Calculated properties

Within MACE-MPA-0 (machine-learned potential), the (11-20) face of rhombohedral Sc<sub>2</sub>Te<sub>3</sub> [R-3] (7.0 Å slab) is found to have a surface energy of 0.43 J m⁻².
Within r²SCAN, the (110) surface of Cs2Ga2As2O [C2/m] (3.8 Å film) is found to have a surface energy of 0.28 J m⁻².
The (110) surface of ScPd2Ga [Fm-3m] (20.0 Å film) was studied in LDA (remark: doubtful: it includes the strain energy of another functional's geometry), where its surface energy equals 1.47 J m⁻².
Within PBEsol, the (010) face of monoclinic InGa<sub>3</sub>N<sub>2</sub>Sb<sub>2</sub> [Cm] (3.8 Å slab) is found to have a surface energy of 0.26 J m⁻².
The (101) surface of U2Cu4As5 [I4/mmm] (7.8 Å film) was studied in SevenNet-l3i5 (machine-learned potential), where its surface energy equals 0.67 J m⁻².
The (101) face of tetragonal MnAu<sub>4</sub>Ag [P4/mmm] (9.4 Å slab) was studied in HSE06 (remark: not the ground state; doubtful: it includes the strain energy of another functional's geometry), where its surface energy equals 1.14 J m⁻².
The (010) face of monoclinic Mo<sub>2</sub>P<sub>3</sub>As [Cm] (4.7 Å slab) was studied in r²SCAN, where its surface energy equals 2.15 J m⁻².
Within HSE06, the (100) face of tetragonal Ca<sub>6</sub>ZnGa [I4/mmm] (5.2 Å slab) (remark: doubtful: it includes the strain energy of another functional's geometry) is found to have a surface energy of 0.53 J m⁻².